Computed values

crystal & space group & system & experimental value & functional & remark & result \\
\hline
Hf$_3$V$_2$Se$_8$Te$_2$ & P3m1, No. 156 & - & - & LDA & doubtful: it includes the strain energy of another functional's geometry & formation energy -0.9 eV/atom \\
alpha-CsCl & Pm$\bar{3}$m, No. 221 & - & - & optB88-vdW & - & electron effective mass 0.34 mₑ \\
Ba$_2$ScGaO$_4$F$_2$ & I4/mmm, No. 139 & - & - & LDA & - & electron effective mass 0.49 mₑ \\
Fe2Pt2PdNi & Cm & - & - & LDA & - & formation energy -0.1 eV/atom \\
Li2VO2 & C2/m & - & - & rSCAN & doubtful: it includes the strain energy of another functional's geometry & formation energy -2.1 eV/atom \\
lanthanum niobium oxide LaNbO$_4$ & P$\bar{4}$m2, No. 115 & - & - & PBE & - & formation energy -2.8 eV/atom \\
Pb2SbVO6 & Amm2 & -1% uniaxial strain along [010] & - & LAK & - & net spin moment 0.2 Bohr magnetons per atom \\
CsICl2 & R-3m & +4.5% shear strain between [0001] and [1-100] & - & MACE-MPA-0 (machine-learned potential) & - & E$_{strain}$ 0.926 meV/atom; shear stress 0.165 GPa \\
GaAlNAs & P3m1, No. 156 & - & - & r2SCAN & - & formation energy -0.4 eV/atom \\
B3 MgSe & - & - & band gap = 4.05 eV (zinc blende, 300 K) & PBE & - & computed energy band gap 2.7 eV \\
strontium iron platinum oxide Sr$_2$FePtO$_6$ & P4/mmm, No. 123 & - & - & LDA & - & net spin moment 0.4 Bohr magnetons per atom \\
SnSi$_5$Ge$_5$C & Pm, No. 6 & +2% [100] uniaxial strain & - & PBEsol & - & volume per atom 20 A^3/atom \\
zirconium carbide ZrC & Fm$\bar{3}$m, No. 225 & in the unit cell of TaC & - & LDA & - & computed energy band gap 0.0 eV \\
sodium manganese vanadium fluoride Na$_6$MnV$_2$F$_{18}$ & P1, No. 1 & - & - & PBE+U & - & net spin moment 0.2 Bohr magnetons per atom \\
Sn$_5$Si$_2$C$_3$ & Cm, No. 8 & - & - & PET-MAD-S 1.6 (machine-learned potential) & doubtful: it relaxed to a cell whose proportions differ from the given one's by over 8% & volume per atom 20 A^3/atom \\
Sc4In3N7 & R-3m & R-3m order with 43% unlike pairs & - & PET-MAD-S 1.6 (machine-learned potential) & - & total energy minus that of the R$\bar{3}$m configuration in which 29% of pairs are unlike 0.616 meV/atom \\